| Formula | System | Method | Remark | Result |
|---|---|---|---|---|
| bare Cu(111) | reaction SiMe2(NMe2)2 → C6H17N2Si* + H* (by C-H scission; SiMe2(NMe2)2 = bis(dimethylamino)dimethylsilane), 0.88 nm² cell | r2SCAN+rVV10 | this method missed its lab check on barriers | activation barrier from the adsorbed state 1.09 eV; energy of the transition state with respect to the separated reactants -0.06 eV |
| 4H-SiC(11-20) that is otherwise covered with H | reaction Cl* + H* → HCl(g) (recombinative desorption) at two bonded surface atoms (Si-Cl and C-H), surface supercell of 1.07 nm² | HSE06-D3(BJ)//r2SCAN+rVV10 | r2SCAN+rVV10 missed its lab check on barriers; no saddle was found | activation energy barrier (E_a) 4.14 eV |
| SiOCH, modeled as methylated amorphous SiO2 with 2.8 Si-CH3 and 1.4 OH per nm² | reaction OH* + HexSH → C6H13S* + H2O (HexSH = hexanethiol), supercell area of 1.45 nm² | rev-vdW-DF2//r2SCAN+rVV10 | r2SCAN+rVV10 missed its lab check on barriers; one patch of a glass that a learned potential made; the slab may have a lower form | activation barrier from the adsorbed state 1.63 eV; energy of the transition state with respect to the separated reactants 0.82 eV |
| β-phase Si3N4 (0001) surface functionalized with NH2 at 6.0 groups/nm² and NH at 6.0 groups/nm² | etch step (*N)2(*NH)GeF + HF(g) + H2O(g) → (*N)2GeF2···*NH2 + H2O(g) (HF adding across the Ge-N back bond (to *NH), with H2O as the proton's relay; Ge in place of the reacting Si atom), in-plane cell area of 1.50 nm² | HSE06-D3(BJ)//r2SCAN+rVV10 with a ωB97M-V cluster correction | r2SCAN+rVV10 missed its lab check on barriers | activation energy from the adsorbed state 1.29 eV; energy of the transition state with respect to the infinitely separated reactants 0.16 eV; backward activation energy E_a,b (adsorbed products as reference) 0.78 eV; effective barrier (largest energy rise from an earlier to a later state along the pathway, including desorption) 1.29 eV |
| bare TiN(100) | reaction [C4H9O3P]H* + MoOCl4 → [C4H9O3P]MoOCl3* + HCl at a full inhibitor layer of butylphosphonic acid (bound by BuPO3H2 → PC4H10O3* + ½ H2; 5.6 per nm²), less one molecule per cell,, 1.78 nm² cell | rev-vdW-DF2//r2SCAN+rVV10 | not checked against measurements; the adsorbed precursor is ionized, so this holds only at about one per cell | activation barrier from the adsorbed state 1.76 eV |
| Si(100)-(2×1), with one H on each dimer atom | etch step H2O2(g) → H2O (near the surface, with no covalent bond to it) + O (on the site's own Ge and its neighbour Si), with the surface's Ge-Si (the named bond) parted (the first reaction of H2O2 near the Ge-Si dimer bond of (*Si)2(*SiH)GeH; Ge in place of the reacting Si atom), 1.18 nm² cell | ωB97M-V//r2SCAN+rVV10 | r2SCAN+rVV10 missed its lab check on barriers; another bond may react more easily | activation energy from the adsorbed state 1.33 eV; E_TS − E_separated reactants 1.09 eV; E_b,rev 5.83 eV; highest overall barrier between any state and a later state on the energy profile 1.33 eV |
| H-saturated Si(001)-(2×1) surface | reaction SnCl2(g) + H* → SnHCl2* (insertion in a surface bond) at a surface Ge atom next to Si, simulation cell of area 2.36 nm² | HSE06-D3(BJ)//r2SCAN+rVV10 | not checked against measurements | activation energy from the adsorbed state 1.47 eV; barrier height measured from the separated reactants 0.64 eV; E_a (reverse) 1.53 eV; overall barrier height, max(E_j − E_i) over all states i and later states j 1.47 eV |
| uncovered amorphous HfO2 surface | ligand transfer O* + SO2Cl2 → O-SO2Cl* + Cl*, which hands Cl to a top Hf atom (originally bonded to 5 O), cell area 1.19 nm² | rev-vdW-DF2//r2SCAN+rVV10 | not checked against measurements; one patch of a glass that a learned potential made; this method's largest rise lies between other states | activation energy from the adsorbed state 0.35 eV; E_TS − E_separated reactants -0.44 eV; E_b,rev 2.14 eV; highest overall barrier between any state and a later state on the energy profile 0.43 eV |